Simulation summary

Compound; Case; Method; Remark; Result
Ru(0001) (clean surface); "RuO4 adsorbed on a full inhibitor layer of benzenethiol (bound by PhSH → C6H5S* + ½ H2; 1.9 per nm²), 1.57 nm² cell"; transition-state theory on rev-vdW-DF2//r²SCAN+rVV10; "not checked against measurements; with estimated vibrations"; "Arrhenius activation energy of molecular desorption at 250 °C 1.67 eV; log10 of the molecular desorption rate constant in s⁻¹ at 150 °C -2.2; log10 of the molecular desorption rate constant in s⁻¹ at 250 °C 1.6; log10 of the molecular desorption rate constant in s⁻¹ at 350 °C 4.2"
Si(110) surface with each topmost Si atom capped by one hydrogen atom; methoxo(methyl)bis(methylcyclopentadienyl)hafnium adsorbed, 1.25 nm² cell; optB88-vdW//r²SCAN+rVV10; not checked against measurements; energy change on adsorption of the intact molecule (negative if bound) -0.81 eV